MGGAC gives Pt3FeNi4 [Pmm2] a total magnetic moment per atom of 0.93 Bohr magnetons per atom.

r²SCAN predicts that triclinic C16Co2F24Se8 [P-1] (on the lattice of C16Co2F24S8) has a total magnetic moment per atom of 0.04 Bohr magnetons per atom.

HSE predicts that orthorhombic VO2 (vanadium dioxide) [Cmcm] (+2.25% biaxial strain in the (001) plane, other dimensions held) has a total magnetic moment per atom of 0.33 Bohr magnetons per atom.

r²SCAN predicts that cubic EuPo (europium polonide) [Fm-3m] has a total magnetic moment per atom of 3.50 Bohr magnetons per atom.

GGA-PBEsol predicts that monoclinic Co2Pt2Ni3 [C2/m] (+2.4% uniaxial strain along [010], other dimensions held) has a total magnetic moment per atom of 0.91 Bohr magnetons per atom.

r²SCAN gives hexagonal Fe2Si (diiron silicide) [P-62m] a total magnetic moment per atom of 1.43 Bohr magnetons per atom.

LDA predicts that cubic CrIr7 [Fm-3m] (-1.5% biaxial strain in the (111) plane) has a total magnetic moment per atom of 0.09 Bohr magnetons per atom.

GGA-PBEsol gives PtCo3Ag3Cu [P-4m2] a total magnetic moment per atom of 0.67 Bohr magnetons per atom.

rVV10 predicts that trigonal Fe7Ni2 [P-3m1] has a total magnetic moment per atom of 2.15 Bohr magnetons per atom.

HSE predicts that TiAg2Al [P4/mmm] has a total magnetic moment per atom of 0.33 Bohr magnetons per atom.

HSE gives monoclinic SrCaFeN2 [C2/m] (-0.75% uniaxial strain along [100]) a total magnetic moment per atom of 0.00 Bohr magnetons per atom.

v2-sregTM gives monoclinic Cr7Se8 [C2/m] a total magnetic moment per atom of 1.52 Bohr magnetons per atom.

PBEsol+SOC predicts that CoNi5 [P-62m] (-2% biaxial strain in the (0001) plane) has a total magnetic moment per atom of 0.80 Bohr magnetons per atom.

GGA-PBEsol gives tetragonal MnGe4S5 [I4] (spins alternating (101) planes) a total magnetic moment per atom of 0.00 Bohr magnetons per atom.

PBEsol+SOC gives hexagonal CsVCl3 (cesium vanadium trichloride) [P6_3/mmc] a total magnetic moment per atom of 0.48 Bohr magnetons per atom.

TM predicts that MnRh2Ni6 [C2/m] has a total magnetic moment per atom of 0.80 Bohr magnetons per atom.